tetragonal CaPt2Ga2 (P4/nmm) / PBEsol / heat of formation -0.87 eV atom⁻¹
monoclinic Ru6Al4SiGe (C2/m) / TM (remark: doubtful: it includes the strain energy of another functional's geometry) / heat of formation -0.68 eV atom⁻¹
trigonal Ti3W3Al2C4 (P3m1) / optB88-vdW (remark: doubtful: it includes the strain energy of another functional's geometry) / heat of formation -0.49 eV atom⁻¹
Pd5Ge (C2/m) / HSE06 (remark: doubtful: it includes the strain energy of another functional's geometry) / heat of formation -0.45 eV atom⁻¹